Computed values

[AMSET without the carriers' screening of phonons (r2SCAN's bands fitted to HSE06's, with spin-orbit coupling)] Ga2AlTe3 (space group C2/m), temperature: 600, bands: hse06, carriers: holes, doping: 19: AMSET thermopower at 600 K for 10¹⁹ cm⁻³ hole doping = 440 uV/K, peak thermoelectric power factor (PF) for holes calculated with AMSET at 600 K = 10.0 μW/(cm K²), maximum p-type power factor along the best axis at 600 K from AMSET = 16.3 μW/(cm K²), ratio of the maximum p-type power factor along the best axis to the worst-axis power factor at the same carrier concentration (AMSET, 600 K) = 4.8, peak p-type ZT at 600 K with an assumed lattice thermal conductivity = 0.47
[AMSET without the carriers' screening of phonons (r2SCAN's bands fitted to HSE06's, with spin-orbit coupling)] tetragonal Ga4GeSb2Te (space group I-4, tetragonal), temperature: 600, bands: hse06, carriers: holes, doping: 19: AMSET thermopower at 600 K for 10¹⁹ cm⁻³ hole doping = 327 uV/K, peak thermoelectric power factor (PF) for holes calculated with AMSET at 600 K = 41.7 μW/(cm K²), maximum p-type power factor along the best axis at 600 K from AMSET = 42.5 μW/(cm K²), ratio of the maximum p-type power factor along the best axis to the worst-axis power factor at the same carrier concentration (AMSET, 600 K) = 1.1, peak p-type ZT at 600 K with an assumed lattice thermal conductivity = 1.19
[AMSET without the carriers' screening of phonons (r2SCAN's bands fitted to HSE06's, with spin-orbit coupling)] orthorhombic BiInS3 (space group Pnma, orthorhombic), temperature: 600, bands: hse06, carriers: holes, doping: 19: AMSET thermopower at 600 K for 10¹⁹ cm⁻³ hole doping = 530 uV/K, peak thermoelectric power factor (PF) for holes calculated with AMSET at 600 K = 5.7 μW/(cm K²), maximum p-type power factor along the best axis at 600 K from AMSET = 8.0 μW/(cm K²), ratio of the maximum p-type power factor along the best axis to the worst-axis power factor at the same carrier concentration (AMSET, 600 K) = 1.7, peak p-type ZT at 600 K with an assumed lattice thermal conductivity = 0.29